{"formula": "ordered Hf₀.₅Zr₀.₅O₂(001) surface", "sg": "P4̄m2, No. 115", "case": "terminated by O over Hf, from the bulk band edges", "xc": "HSE06", "electron affinity [eV]": 3.10}